DFT results

ordered Be₂Zr₀.₅Ti₀.₅ [Immm, No. 71] (-0.5% (001) biaxial strain) was studied in PET-MAD-S 1.6 (machine-learned potential) (remark: without LO-TO splitting), where its maximum zone-center phonon frequency (no LO-TO splitting) equals 608 cm^-1. Ta₃Nb₃As₃Sb₂P [C2, No. 5] (under 6 GPa) was studied in vdW-DF2, where its atomic volume equals 19.3 Å3/atom. Within PET-MAD-S 1.6 (machine-learned potential), the sodium copper vanadium selenide NaCu₂VSe₄ [P4̄2m, No. 111] (remark: without LO-TO splitting) is found to have a maximum zone-center phonon frequency (no LO-TO splitting) of 351 cm^-1. OsHBr₆ [C2/m, No. 12] (under 2 GPa) was studied in B1WC, where its net spin moment equals 0.00 Bohr magnetons per atom. Within hybrid DFT (HSE06), RbHgAlF6 [P312] is found to have a calculated smallest valence-to-conduction band gap at the same k-point of 5.277 eV. Within DFT (LDA), Mo₃S₃Se₂Te [P3m1, No. 156] (+0.8% strain applied along the [11̄00] axis) is found to have a calculated band gap of 0.00 eV. Within SevenNet-0+D3(BJ) (machine-learned potential), HfSn₃S₃Se₅ [P3m1, No. 156] (+1% strain applied along the [112̄0] axis) is found to have a wavenumber of the lowest-lying optical phonon at the Brillouin zone centre (negative if imaginary) of 12.43 cm^-1. Within PET-MAD-S 1.6+D3(BJ) (machine-learned potential), BSF [P21/m] is found to have a wavenumber of the lowest-lying optical phonon at the Brillouin zone centre (negative if imaginary) of 71.35 cm^-1. InGaAl₂P₃Sb [Cm, No. 8] was studied in hybrid DFT (HSE06), where its average distance d_avg from In to the 4 nearest atoms equals 2.611 Å and its average distance d_avg from Ga to the 4 nearest atoms equals 2.456 Å. Na₂TlPSe₄ [I4̄2m, No. 121] was studied in hybrid DFT (HSE06), where its calculated smallest valence-to-conduction band gap at the same k-point equals 2.867 eV. Within hybrid DFT (HSE06), the barium scandium bismuth oxide Ba₂ScBiO₆ [R3̄, No. 148] (remark: doubtful) is found to have a wavenumber of the lowest-lying optical phonon at the Brillouin zone centre (negative if imaginary) of 27.87 cm^-1. Within hybrid DFT (HSE06), intermetallic BaRh₂Zn [R3̄m, No. 166] is found to have an atomic volume of 23.5 Å3/atom.